Simulation summary

Crystal & Symmetry & Theory & Remark & Energy of mixing from Co6Pt2Ni and Co6Pd2Ni in the C2/m structure [meV/atom] \\
\hline
Co₆PdPtNi & #8 & vdW-DF2 & doubtful: it includes the strain energy of another functional's geometry & -0.791 \\